First-principles data

W (Im-3m, no. 229), Ar–vacancy complex
functional: r²SCAN
remark: not checked against measurements; the small cell strains the interstitial, raising its energy
log₁₀(N_vac/N_host) for a trapped Ar fraction of 0.5 at T = 100 °C: -121.5
log₁₀(N_vac/N_host) for a trapped Ar fraction of 0.5 at T = 400 °C: -67.6
log₁₀(N_vac/N_host) for a trapped Ar fraction of 0.5 at T = 800 °C: -42.6

RhSi (Pnma, no. 62), Ar bound to the Si vacancy
functional: PBEsol on rescaled r2SCAN geometries
remark: not checked against measurements; the small cell strains the interstitial, raising its energy
log₁₀(N_vac/N_host) for a trapped Ar fraction of 0.5 at T = 100 °C: -63.8
log₁₀(N_vac/N_host) for a trapped Ar fraction of 0.5 at T = 400 °C: -35.5
log₁₀(N_vac/N_host) for a trapped Ar fraction of 0.5 at T = 800 °C: -22.4